DFT results

r²SCAN predicts that the Ag-Zn-Al compound Ag2Zn3Al2 in C2/m, #12 (remark: metallic, and in good metals electrons carry most of the heat) has a ratio of bulk modulus to shear modulus of 4.52, a vl of 4.10 km s⁻¹, a transverse wave speed cT of 1.70 km s⁻¹, a mean sound velocity vm of 1.92 km s⁻¹, a θ_Debye of 228 K and a theoretical minimum κL of 0.67 W/(m K).
r²SCAN predicts that the Sc-Cr-Al compound Sc2CrAl3 in P63/mmc, #194 has a closest Cr–Al contact distance of 2.65 angstrom and a closest Sc–Al contact distance of 3.06 angstrom.
r²SCAN predicts that the Sc-Pd-Cu compound Sc4Pd5Cu in P4/mmm, #123 has a Sc 3d projected DOS at the Fermi level (states/eV per Sc atom) of 0.65, a Pd 4d projected DOS at the Fermi level (states/eV per Pd atom) of 0.21 and a Cu 3d projected DOS at the Fermi level (states/eV per Cu atom) of 0.076.
r²SCAN predicts that the Ba-Pd-Ga-Sn compound BaPd2GaSn in P4/nmm, #129 has an average QTAIM charge of Ba of 1.27 e, an average QTAIM charge of Pd of -0.82 e, an average QTAIM charge of Ga of 0.21 e and an average QTAIM charge of Sn of 0.17 e.
r²SCAN+U gives the bismuth cobalt tin oxide Bi2CoSnO6 in P21/c, #14 a 6s orbital population per Bi atom (occupied states) of 1.8, a Bi 6s-band center vs. VBM (occupied states) of -8.41 eV, a 6p orbital population per Bi atom (occupied states) of 1.3, a Bi 6p-band center vs. VBM (occupied states) of -3.98 eV, a 3d orbital population per Co atom (occupied states) of 7.2 and a Co 3d-band center vs. VBM (occupied states) of -2.72 eV.
r²SCAN+rVV10 predicts that the cesium sodium neptunium chloride Cs3Na2NpCl9 in P-3m1, #164 has an enthalpy of formation of -2.29 eV/atom.
r²SCAN predicts that anti-CdI2-type Ti2O has a CIELAB lightness L* of 76, a CIE 1976 a* coordinate of 1, a color parameter b* of 6 and a C*ab of 6.
r²SCAN gives Sc2MgSb2 in P4/mbm an elastic constant C11 of 107 GPa, an elastic constant C12 of 43.8 GPa, an elastic constant C13 of 46.1 GPa, an elastic constant C33 of 136 GPa, an elastic constant C44 of 41.4 GPa and an elastic constant C66 of 42.0 GPa.
HSE gives NaScW2O8 in P2/c a theoretical band gap Eg of 4.77 eV.
HSE predicts that the sodium erbium thulium oxide Na3Er2TmO6 in C2/m, #12 (remark: 4f levels left out) has a theoretical band gap Eg of 5.89 eV.
r²SCAN predicts that Hf3C2P in P63/mmc, #194 has a real relative permittivity (n² − k²) at 633 nm of 11 and an optical dielectric constant (imaginary part, 633 nm) of 20.
r²SCAN+rVV10 gives the potassium strontium aluminum phosphide K3Sr3AlP4 in P63mc, #186 a hole effective mass mh* in the (001) plane of 3.2 m_0 and a mh* along c of 0.39 m_0.
r²SCAN+rVV10 predicts that NaRuBr6 in P42/m has a site-averaged Ru spin moment (incl. induced contributions) of 3 μ_B.
r²SCAN gives the Sr-Mg-Ir compound SrMg8Ir4 in I4/mmm, #139 (remark: metallic, and in good metals electrons carry most of the heat) a ratio of bulk modulus to shear modulus of 3.16, a vl of 4.26 km s⁻¹, a transverse wave speed cT of 2.01 km s⁻¹, a mean sound velocity vm of 2.26 km s⁻¹, a θ_Debye of 254 K and a theoretical minimum κL of 0.65 W/(m K).
r²SCAN predicts that the Y-Rh-Au-In compound Y2RhAuIn4 in Amm2, #38 has a σ_abs/V for a small spherical nanoparticle in water at λ = 400–700 nm of 15 μm²/μm³ and a σ_abs/V for a small spherical nanoparticle in water at λ = 700–1350 nm of 5.3 μm²/μm³.
r²SCAN gives Sr3Sm2PuN6 in C2/m a closest Pu–N contact distance of 2.18 angstrom, a closest Sm–N contact distance of 2.49 angstrom and a closest Sr–N contact distance of 2.64 angstrom.
r²SCAN shifted to the HSE06 gap gives the thallium zinc palladium fluoride TlZnPdF6 in Imma, #74 a theoretical energy difference ΔE (absorption onset minus band gap) of 0.47 eV, a direct optical absorption onset E_onset at 10 μm⁻¹ of 3.20 eV, an α at 589 nm (direct transitions only) of 0.00 per μm and an ideal PCE at 0.5 μm absorber thickness (direct transitions only) of 3.6 %.
r²SCAN+rVV10 predicts that AuTeBr7 in P-1 has a theoretical minimum direct band gap with spin-orbit coupling of 1.19 eV.
HSE predicts that C16H9NO6 in Pc, #7 has a theoretical minimum direct band gap of 2.71 eV and a theoretical Eg^SOC of 2.52 eV.
r²SCAN+U shifted to the HSE06 gap gives the holmium manganese oxide HoMn2O5 in Pbam, #55 a long-wavelength refractive index of 2.26, an electronic part of the relative permittivity (εel) of 5.10, an index of refraction at 589 nm of 2.36, a long-wavelength birefringence of 0.171, a birefringence Δn at 589 nm of 0.186 and a V-number of 17.
r²SCAN+rVV10 gives the rubidium samarium terbium telluride Rb3Sm2TbTe6 in C2/m, #12 an effective mass of holes in the a direction of 0.38 m_0, a mh* (∥ b) of 0.38 m_0 and a mh* (⊥ ab plane) of 2.4 m_0.
r²SCAN gives the Nb-Ni-Sn compound NbNi9Sn2 in P4/mmm, #123 a Vzz(Nb) of 2.52 ×10²¹ V/m², a ηQ(Nb) of 0.00, a magnitude of the Nb quadrupole coupling constant of 19.5 MHz, a maximum niobium nuclear quadrupole resonance (NQR) frequency of 3.25 MHz, a Vzz(Sn) of 1.09 ×10²¹ V/m² and a ηQ(Sn) of 0.00.
r²SCAN gives the titanium iron sulfide Ti6FeS2 in P-62m, #189 an enthalpy of formation of -0.78 eV/atom.
r²SCAN predicts that the barium gold nitride Ba4AuN in Cmcm, #63 has a closest Ba–N contact distance of 2.49 angstrom and a closest Ba–Au contact distance of 3.52 angstrom.
r²SCAN gives the Hf-Pt-Ga compound Hf3Pt12Ga in P4/mmm, #123 an average QTAIM charge of Hf of 2.00 e, an average QTAIM charge of Pt of -0.58 e and an average QTAIM charge of Ga of 0.94 e.
r²SCAN+U predicts that the vanadium oxide VO2 in C2/m, #12 has a site-averaged V spin moment (incl. induced contributions) of 1 μ_B.
r²SCAN predicts that the Co-Pt-Zn compound CoPt2Zn in P4/mmm, #123 has a size of the spin moment per cobalt atom with spin-orbit interaction included of 2.22 μ_B, a size of the spin moment per platinum atom with spin-orbit interaction included of 0.20 μ_B and a total spin moment (SOC included) of 2.48 μB per formula unit.
r²SCAN predicts that the sodium silver actinium fluoride NaAg2AcF8 in I422, #97 has an average Bader volume per Na atom of 8.6 Å^3, an average Bader volume per Ag atom of 16.2 Å^3, an average Bader volume per Ac atom of 20.8 Å^3 and an average Bader volume per F atom of 14.8 Å^3.
r²SCAN predicts that the yttrium aluminum germanide Y3Al2Ge4 in C2/m, #12 has an elastic constant C46 of 9.4 GPa.
r²SCAN gives the niobium ruthenium copper boride Nb2Ru5CuB2 in P4/mbm, #127 a σ_abs/V for a small spherical nanoparticle in water at λ = 400–700 nm of 8.5 μm²/μm³ and a σ_abs/V for a small spherical nanoparticle in water at λ = 700–1350 nm of 3.3 μm²/μm³.
r²SCAN gives WNi4Pt in F-43m an interband imaginary permittivity ε″ at 3 eV of 17 and an interband imaginary permittivity ε″ at 5 eV of 7.7.
r²SCAN predicts that the Ba-Mg-Al compound BaMg3Al2 in C2/m, #12 has a modulus of rigidity of 21.6 GPa, an E of 54.4 GPa, a Poisson's ratio (μ) of 0.26, a ρ_calc of 2.70 g/cm³, a hydrostatic bulk modulus of 37.2 GPa and a universal anisotropy index A^U of 1.1.